Computed values

Formula & System & Method & Remark & Highest filled level relative to the polar Pca21 film's (aligned at the anions) [eV] & Lowest empty level relative to the polar Pca21 film's (aligned at the anions) [eV] \\
\hline
polar orthorhombic (Pca21) HfO$_{2}$ with Y on 6.25% of the cation sites and compensating vacancies on 1.56% of the O sites & epitaxial constraint: polar phase (111), biaxial strain +3%, orientation of lowest energy for this phase, 1 SQS, Hf$_{30}$Y$_{2}$O$_{63}$ & HSE06 on r²SCAN+rVV10 geometries & not checked against measurements & 0.00 & 0.00 \\
polar orthorhombic (Pca21) Hf0.5Zr0.5O2 & clamped to the polar phase's (101) plane at +2% biaxial strain, in its own lowest orientation, one quasi-random Hf16Zr16O64 cell & HSE06 on r²SCAN+rVV10 geometries & not checked against measurements & 0.00 & 0.00 \\